Calculated properties

According to HISS, oxygen vacancy (V_O) in a-Ga$_{2}$O$_{3}$ (180-atom cell, configuration 2, Fermi energy at the conduction band edge, ½O$_{2}$ reference) (remark: a learned potential made the glass; not checked against measurements) has an E$_{f}$ + E$_{m}$ (lowest formation energy, long-range migration barrier), q = +2 of 6.37 eV. According to DFT-HSE06, H interstitial in an amorphous In-Ga mixed oxide (In:Ga = 1:5 by moles of metal) (180-atom cell, configuration 3, Fermi energy at the conduction band edge, ½H$_{2}$ reference) (remark: a learned potential made the glass; the activation energy is too high, to judge by measurements) has an E$_{f}$ + E$_{m}$ (lowest formation energy, long-range migration barrier), q = +1 of 0.71 eV. At the HSE06 (relaxed in HSE06) level, interstitial H in amorphous In-Ga oxide (In:Ga = 1:1) (180-atom sample no. 8, Fermi level at the conduction band minimum, against ½H2) (remark: a learned potential made the glass; the activation energy is too high, to judge by measurements) shows an E$_{f}$ + E$_{m}$ (lowest formation energy, long-range migration barrier), q = +1 of 0.55 eV. At the DD-PBE0 level, H interstitial in amorphous In-Ga-Zn-O (In:Ga:Zn = 1:1:4) (156-atom cell, configuration 2, Fermi energy at the conduction band edge, ½H$_{2}$ reference) (remark: a learned potential made the glass; the activation energy is too high, to judge by measurements) shows an E$_{f}$ + E$_{m}$ (lowest formation energy, long-range migration barrier), q = +1 of 0.50 eV.